First-principles data

With r2SCAN-D4//ωB97X-D3(BJ), we obtain for the unimolecular decomposition of TiCl3Br(g) to TiCl3(g) and Br(g) (remark: not checked against measurements) a ΔE_diss(0 K) of 3.52 eV.
With HSE06+rVV10 on r2SCAN+rVV10 geometries, we obtain for single Mg atom on suspended single-layer 1T-SnS2 with one V_S in the top face (deposited from above, final relaxed position, 47 atoms in the periodic sheet) an E_HOMO vs. vacuum level on the side with the atom of -5.87 eV and a bottom empty electronic level, measured from the vacuum level on the side where the atom sits of -4.51 eV.
With transition-state theory on rev-vdW-DF2//r2SCAN+rVV10, we obtain for the reaction MoCl5 → MoCl4* + Cl* at a full inhibitor layer of butanoic acid (bound by nPrCOOH → C4H7O* + O* + ½ H2; 3.9 per nm²) on clean (110) surface of molybdenum (1.54 nm² supercell, gas pressure 10 Pa) (remark: not checked against measurements; from a constrained structure, not a true saddle; other bonds change too; the adsorbed precursor is ionized, so this holds only at about one per cell; the inhibitors move aside, over an unknown barrier; the product can fall back, so it assumes a further step that takes 1 s; the top may be a constrained point on the way into the layer; with estimated vibrations) a log10(r_net / s⁻¹) per site at 250 °C, competing reactions neglected of -5.1, a log10(r_net / s⁻¹) per site at 400 °C, competing reactions neglected of -7.2 and a log10(r_net / s⁻¹) per site at 550 °C, competing reactions neglected of -8.4.
With optB88-vdW//rev-vdW-DF2, we obtain for the reaction CHCHCH2O* + O* → CCHCH2O* + OH* on the Co(0001) surface (remark: not checked against measurements) a reaction energy for separately adsorbed reactants and products of 0.02 eV.
With HISS, we obtain for the F-for-O substitution in amorphous In-Zn oxide with 5 In to every 1 Zn (mean across sites) (remark: a learned potential made the glass; not checked against measurements; the sites that gave a value needn't be typical) an energy of the oxygen vacancy filling reaction with half a molecule of F2 (defect charge +2 unfilled and +1 filled, Fermi level at the conduction band minimum, negative if favoured) of -4.62 eV and an energy of the oxygen vacancy filling reaction with half a molecule of F2 (defect charge 0 unfilled and +1 filled, Fermi level at the conduction band minimum, negative if favoured) of -5.23 eV.
Calculations on an hcp Ru(10-10)–N–Ru(10-10) junction with 6.9 N atoms per nm² (lower layer first, close-packed rows parallel) with r2SCAN (remark: this method missed its lab check; an idealized interface; it has moments that may be an artifact) yield a work of separation at the weakest cut of 3.80 J/m^2.
With ωB97M-V//ωB97X-D3(BJ), we obtain for the gas-phase dissociation InH3(AsH3)⁺ (in loosely held pieces) → InH3 + AsH3⁺ (remark: not checked against measurements) a dissociation energy at 0 K of 2.52 eV.
With HSE06 on r2SCAN+rVV10 geometries, we obtain for the 180° ferroelectric domain wall parallel to (010) in the polar orthorhombic (Pca2_1) phase of ZrO2 (with the tetragonal pattern reversed and the polar layers in register, which is locally Pbca, strained across the polar axis by -1.5% along a and 0% along b) (remark: not checked against measurements) a calculated band-gap energy (of a single domain, on the supercell's k-mesh) of 5.56 eV, a calculated band-gap energy (with the walls, on the supercell's k-mesh) of 5.49 eV, a VBM position relative to the single-domain VBM of -0.01 eV and a conduction band edge relative to a single domain's of -0.08 eV.
Calculations on an O vacancy near the interface of a SiO2 layer on top of Si3N4 (interface 1, depth 0.2 Å into a-Si3N4, 2 silicon neighbors) with HISS (remark: one site in one model; the carrier is trapped on other atoms nearby; the same calculation in HSE06 missed its lab check) yield a Fermi level above the amorphous Si3N4 VBM at which charge states 0 and -1 have equal formation energy of 3.98 eV.
Calculations on the reaction Si3H8(g) → SiH(SiH3)2* + H* (dissociative adsorption) at the two atoms of one dimer (bare Si and bare Si) on otherwise chlorine-covered, 2×1-reconstructed (001) surface of silicon (2.36 nm² surface cell) with r2SCAN+rVV10 (remark: this method missed its lab check on barriers) yield an activation energy from the adsorbed state of 0.23 eV, a saddle-point energy relative to the reactant asymptote of -0.53 eV, a reverse activation barrier E_a,r of 2.06 eV and an overall activation energy (maximum energy increase from any state to any later state) of 0.23 eV.
Calculations on Se at the N position (Se_N) in beta-silicon nitride (nitrogen site having 3 silicon neighbours, mean distance 1.74 Å, excess of spin-up over spin-down worth 0 μB at charge -1 and 1 μB at charge -2, charge -1 relaxed to a metastable form) with r2SCAN (remark: it has rearranged away from the named sites; one charge is never the lowest (negative U); such values missed their lab check) yield a reorganization energy in charge state -1, from the optimized geometry of charge state -2 of 1.01 eV, a S (q = -1, from the q = -2 geometry) of 39, an accepting-mode phonon energy ħΩ for charge state -1, along the -1/-2 configuration coordinate of 21 meV, a reorganization energy in charge state -2, from the optimized geometry of charge state -1 of 1.19 eV, a S (q = -2, from the q = -1 geometry) of 45 and an accepting-mode phonon energy ħΩ for charge state -2, along the -1/-2 configuration coordinate of 23 meV.
With ωB97M-V//ωB97X-D3(BJ), we obtain for the EI fragmentation Zr(NH2)2 + e⁻ → [NH2]⁺ + Zr(NH2) + 2e⁻ (gas phase) (remark: not checked against measurements; a ground state's spin is unsure; spin-contaminated) a thermochemical threshold at 0 K of 15.35 eV.
Calculations on Gd at the Y position (Gd_Y) in trigonal yttrium oxyfluoride with r2SCAN (remark: this charge state isn't settled) yield a nearest-neighbour Gd–F distance, charge state +2 of 2.17 angstrom, an off-center displacement of Gd (charge state +2) of 0.22 angstrom, a nearest-neighbour Gd–O distance, charge state +1 of 2.27 angstrom and an off-center displacement of Gd (charge state +1) of 0.01 angstrom.
With r2SCAN+rVV10, we obtain for ZrO2 in the polar orthorhombic Pca2_1 structure doped with Ge at 6.25% of cation sites and containing uncompensated O vacancies at 1.56% of O sites (σ = 0, Zr30Ge2O63 SQS (one configuration), homogeneous P reversal through P4_2/nmc) an average anion displacement relative to the cations of 0.445 angstrom and a Z* of an anion averaged over its travel of -1.99 e.
Calculations on a neutral Mg atom on In's site in InN(0001)-(2×2)-In_ad, clean surface (surface cell area 1.30 nm²) with r2SCAN+rVV10 (remark: this method missed its lab check; the polar slab has an unscreened field) yield a segregation energy from the fifth atomic layer to an adatom's place (negative if favourable) of 1.32 eV, a segregation energy from the fifth atomic layer to the top atomic layer (a threefold site) (negative if favourable) of -0.49 eV and a ΔE_seg from the 5th to the 3rd atomic layer (negative favours segregation) of -0.21 eV.
With r2SCAN-D4/SMD//B3LYP-D4 with 12 explicit outer waters, we obtain for the aqueous half-reaction [PtCl2(OH)2(H2O)2] + 2 H⁺ + 2 e⁻ ⇌ [PtCl2(H2O)2] + 2 H2O (remark: the method's mean absolute error on like measurements is 0.30 V) a standard reduction potential vs. SHE of 0.83 V.